DFT results

We ran r2SCAN+D3(BJ) on hexagonal BiTaC2 in P6_3mc and found that its V/N is 19.1 Å³/atom.